Ba5OSe4 [Immm] by PBEsol => lowest zone-center optical phonon frequency (negative if imaginary) -128.0 cm^-1, ⟨ε∞⟩ 5.468, long-wavelength refractive index n∞ averaged over polarisation directions 2.338
V6AlZn [Amm2] by PBEsol => lowest zone-center optical phonon frequency (negative if imaginary) 91.45 cm^-1, total EPC strength λ 0.592, electronic MFP λe (T = 300 K) 1.886 nm